formula; space group; case; method; average DOS within approximately ±0.2 eV of the Fermi level [states/eV per atom]
CrTi2; Cmcm; +2.4% uniaxial deformation along [010]; TPSS; 1.490